DFT results

formula	system	theory	⟨d(Al)⟩ in the domain interior [angstrom]	Al mean bond length (domain wall) [angstrom]	d_mean(Al) at the domain-wall-motion transition state [angstrom]
the 180° domain wall on (31-40) in wurtzite AlN	an IDB* with a kink every 3½ cells, whose step moves those kinks, at +1% biaxial strain across the polar axis	r2SCAN+rVV10	1.899	1.893	1.899